DFT results

Crystal & Symmetry & Method & Result \\
\hline
lanthanum pyrosilicate (La$_2$Si$_2$O$_7$) & P1, #1 & r2SCAN meta-GGA & mean Bader basin volume (La) 18.0 Å³; mean Bader basin volume (Si) 2.9 Å³; mean Bader basin volume (O) 15.1 Å³ \\
Ba$_4$Se$_3$Cl & I4/mmm, #139 & r²SCAN+rVV10 & mean Bader basin volume (Ba) 29.1 Å³; mean Bader basin volume (Se) 42.5 Å³; mean Bader basin volume (Cl) 33.8 Å³ \\
La$_2$CuAlSe$_5$ & Cmc2$_1$, #36 & r2SCAN meta-GGA & mean Bader basin volume (La) 21.5 Å³; mean Bader basin volume (Cu) 14.3 Å³; mean Bader basin volume (Al) 6.2 Å³; mean Bader basin volume (Se) 31.0 Å³ \\
monocalcium ferrite (CaFe$_2$O$_4$) & Pmmn, #59 & r²SCAN+U & mean Bader basin volume (Ca) 12.7 Å³; mean Bader basin volume (Fe) 7.6 Å³; mean Bader basin volume (O) 14.4 Å³ \\